First-principles data

At the RPBE//rev-vdW-DF2 level, the reaction MoH2(Cp)* → MoH(Cp)* + H* on Mo(110) (remark: the top lies below the separated reactants or products) shows an activation barrier from the adsorbed reactant of 0.37 eV.

According to r2SCAN ΔSCF on r2SCAN+rVV10 geometries, an N atom (bonded to 2 C and Hf, and to Hf of the surface; N-C 1.47 Å, N-Hf 2.28 Å, N-surface Hf 2.29 Å) of intact adsorbed HfCp(NMe2)3 on bare monoclinic HfO2(-111) (coverage 0.76 per nm²) (remark: not checked against measurements) has a core-level N 1s binding-energy shift (relative to N bonded to 2 C and Hf in gaseous HfCp(NMe2)3) of -0.01 eV, an initial-state part of the N 1s shift (relative to N bonded to 2 C and Hf in gaseous HfCp(NMe2)3) of 1.02 eV and a final-state (screening) part of the N 1s shift (relative to N bonded to 2 C and Hf in gaseous HfCp(NMe2)3) of -1.03 eV.

At the r2SCAN on PBEsol geometries level, Mo$_{72}$N$_{18}$O$_{10}$ (amorphous) (prepared by the melt-quenching technique) (remark: a learned potential made the glass) shows a density of states at the Fermi level of 0.57 states/(eV atom).

According to r2SCAN+rVV10, a lone Cu adatom on a single pseudomorphic Cu layer supported on Co(0001) (remark: this method missed its lab check on metal adatoms; the added element's arrangement is assumed) has an adsorption energy from the free atom (negative if bound) of -3.296 eV.